Computed values

| crystal | case | functional | remark | result |
|---|---|---|---|---|
| CH3OH(ads) → CH2OH(ads) + H(ads) on Ru(0001) at a CO precoverage of 9.8 nm⁻² | supercell area of 1.02 nm² | rev-vdW-DF2 | this method missed its lab check on clean surfaces' barriers; any barrier to entering the layer is left out | energy of the transition state relative to the gas-phase reactant 0.10 eV |
| the reaction SiH(CH3)3* → Si(CH3)3* + H* on Mo(110) precovered with 2.9 (CH3)3CN per nm² | 1.75 nm² cell | optB88-vdW//rev-vdW-DF2 | the same calculation in rev-vdW-DF2 missed its lab check on clean surfaces' barriers; any barrier to entering the layer is left out; the saddle is mainly another motion than the bond's breaking | energy of the transition state relative to the gas-phase reactant 0.10 eV |
| the reaction N2H4* → NH2NH* + H* on Rh(211) precovered with 1.7 (EtCp) per nm² | 1.78 nm² cell | r2SCAN+rVV10//rev-vdW-DF2 | the same calculation in rev-vdW-DF2 missed its lab check on clean surfaces' barriers; any barrier to entering the layer is left out; the slab's lower magnetic state isn't used | energy of the transition state relative to the gas-phase reactant -0.94 eV |
| dissociation of SiH3CH3* into SiH2CH3* and H* on the Si-terminated (112) surface of tetragonal MoSi2 precovered with 16.9 Si/nm² | supercell area of 1.24 nm² | optB88-vdW//rev-vdW-DF2 | the same calculation in rev-vdW-DF2 missed its lab check on clean surfaces' barriers; the layer has a lower arrangement that the search missed; the surface itself rearranges; counts from the reactant's rearranged layer | energy of the transition state relative to the gas-phase reactant -0.09 eV; energy of the transition state less that on the clean surface, both relative to the gas -0.17 eV |
| the reaction Ir(C2H4)2(Cp)* → Ir(cyclo[CCHCHCHCH])(C2H4)2* + H* on Ir(111) precovered with 1.2 (Cp) per nm² | 1.61 nm² cell | optB88-vdW//rev-vdW-DF2 | the same calculation in rev-vdW-DF2 missed its lab check on clean surfaces' barriers; any barrier to entering the layer is left out | energy of the transition state relative to the gas-phase reactant -0.64 eV |
| reaction CoCp2* → Co(cyclo[CCHCHCHCH])(Cp)* + H* on Co/Si-terminated CoSi(100) precovered with 2.6 N(CH3)2 per nm² | supercell area of 1.56 nm² | r2SCAN+rVV10//rev-vdW-DF2 | the same calculation in rev-vdW-DF2 missed its lab check on clean surfaces' barriers; any barrier to entering the layer is left out; the slab's lower magnetic state isn't used | energy of the transition state relative to the gas-phase reactant -0.72 eV |